DFT results

amorphous SiO2 with 4.1 OH per nm², surface O atom (bonded to H and Si, and to Hf of the adsorbate; donating an H bond to O; 0.5 Å below the adsorbate-free surface's top heavy atom) beside intact adsorbed HfF4, coverage 0.69 per nm² by r2SCAN+rVV10 (remark: one small patch, and a learned potential made the glass; the surface is metastable, as it has a lower form) → bond length O-H 1.00 Å, bond length O-Si 1.64 Å, bond length O-Hf (to the adsorbate) 2.35 Å, hydrogen-bond length from H to its acceptor (donated to O) 1.60 Å
a-InGaZnO4, O atom (neighbours Ga at 1.95 Å (which has 4 O), Zn at 2.11 Å (4 O), Zn at 2.17 Å (5 O), In at 2.20 Å (5 O); 2.24 Å from the defect) at an O vacancy (charge +2; the missing O was bonded to 1 In, 1 Ga and 2 Zn; nearest metals Zn at 1.9 Å, Ga at 2.4 Å, Zn at 2.5 Å, In at 2.6 Å and Ga at 3.4 Å) by r²SCAN (remark: not checked against measurements; a learned potential made the glass; includes a lasting rearrangement of the glass; without the cell's charged background, about 0.2 eV higher per unit of positive charge; with the core hole its sign may differ) → initial-state O 1s binding-energy shift (relative to its element's mean in the defect-free film) 0.87 eV, initial-state O 1s binding-energy shift (relative to the same atom without the defect) 0.67 eV